Computed values

At the DFT-PBEsol level, K2SeSO5 (P1) (remark: doubtful) shows an effective mass of electrons of 3.81 m_0.
At the DFT-r2SCAN level, Zn2AsBr (P-4m2) shows an effective mass of electrons of 0.14 m_0.
According to TASK, TiAg2F6 (P-31m) (remark: doubtful) has an effective mass of electrons of 6.30 m_0.
At the DFT-r2SCAN level, AcLuS3 (Cmcm) shows an effective mass of electrons of 0.48 m_0.
At the DFT-PBEsol level, YCaKF6 (P-6) shows an effective mass of electrons of 0.68 m_0.
At the DFT-PBEsol level, Sc3LuN4 (P-6m2) (remark: doubtful: the gap is so narrow that the bands may be inverted) shows an effective mass of electrons of 0.30 m_0.
At the r2SCAN+SOC level, KICl2 (P6_3/mmc) shows an effective mass of electrons of 0.92 m_0.
According to WC, Cd5HgS3Se3 (P3m1) has an effective mass of electrons of 0.06 m_0.
At the DFT-PBEsol level, Al2YScN4 (P2/m) (remark: doubtful) shows an effective mass of electrons of 0.34 m_0.
According to rVV10+U, Zn3TeS2 (I2_12_12_1) has an effective mass of electrons of 0.12 m_0.
At the r2SCAN+D4 level, GaAlS2Te (Cc) shows an effective mass of electrons of 0.40 m_0.
According to DFT-HSE06, ZnCdMgTeO6 (R3) has an effective mass of electrons of 0.29 m_0.